Computed values

ωB97X-D3(BJ) run on gaseous Pt(OH)(acac)⁺, doublet, cation of: (acetylacetonato)(hydroxo)platinum finished: shortest center-to-ligand Pt-O distance = 1.854 Å, longest Pt–O distance from the central atom to a ligand = 1.929 Å, smallest angle between two Pt–O bonds at the same Pt atom = 93 deg, maximum O-Pt-O angle = 171 deg